Sc5Pd4Al intermetallic, (101) thin film, around 10 Å thick, {510} surface in the parent cubic setting, substitutional Au on the outermost Pd sites by r2SCAN meta-GGA -> work function 3.73 eV
GaAlBAs3 (Imm2) by r²SCAN+D3(BJ) -> volume 19.4 Å³/atom
tetragonal tantalum titanium carbide (TaTi4C5) (I4/m), (001) facet, d_slab = 6.5 Å by DFT (PBEsol) -> work function 4.11 eV
LaVO4 (I41/a), (001) surface, 14.8 Å film by r2SCAN meta-GGA -> ionization energy 7.07 eV
tetragonal Zr8CN7 (P4/mmm), neutral zirconium monovacancy (V_{Zr}) (site 2 of 4), 32-atom host supercell, chemical potentials taken from the elemental phases by DFT (PBEsol) -> defect formation energy 4.90 eV
cubic barium phosphide (Ba2P) (Fd-3m), (001) facet, d_slab = 13.1 Å by DFT (PBEsol) -> surface energy 0.32 J/m2
hexagonal Ta2PtAl3 intermetallic (P6_3/mmc) by PET-OMat-S (machine-learned potential) -> shear modulus (Hill average) 100.1 GPa, Young's modulus (Hill average) 252.0 GPa, elastic constant C11 300.7 GPa, elastic constant C12 87.87 GPa, elastic constant C13 116.2 GPa, elastic constant C33 325.3 GPa
hexagonal SrAl intermetallic (P6_3/mmc) by PET-MAD-S 1.6 (machine-learned potential) -> energy of formation -0.25 eV/atom
tetragonal ScTaGa intermetallic (P4/nmm) by DFT (PBEsol) -> density of states within about 0.2 eV of the Fermi level 0.592 states/eV per atom
tetragonal Zn2SiO4 (I-42m), (100) facet, d_slab = 4.7 Å by DFT (PBEsol) -> ionization energy 7.65 eV
Ti4CuAl (P4/mmm) by DFT (PBEsol) -> density of states within about 0.4 eV of the Fermi level 0.973 states/eV per atom
CsAuH3 (I4/mmm), Rb substituting for Cs, 1 in 6 by HSE06 hybrid DFT -> theoretical widest gap near the Fermi level 3.637 eV, theoretical gap between filled and empty levels 3.637 eV
Hf2ZrNbN3 (R3m) by DFT (PBEsol) -> density of states within about 0.2 eV of the Fermi level 0.463 states/eV per atom
tetragonal MgAu14Al intermetallic (P4/mmm), neutral gold monovacancy (V_{Au}) (site 5 of 5), 32-atom host supercell, chemical potentials taken from the elemental phases by DFT-LDA (remark: doubtful: it includes the strain energy of another functional's geometry) -> defect formation energy 1.43 eV
rhombohedral Hf2Ti3Rh intermetallic (R-3m), neutral hafnium monovacancy (V_{Hf}), 24-atom supercell by DFT (PBEsol) -> density of states within about 0.4 eV of the Fermi level 1.315 states/eV per atom
trigonal cobalt aluminum germanide (Co2AlGe2) (P-3m1), (0001) facet, d_slab = 14.1 Å by v2-sregTM -> work function 4.85 eV